DFT results

formula  space group  functional  energy of formation [eV per atom]
BeNaAgSiSe₄  I-4  PET-OMat-S (machine-learned potential)  -0.60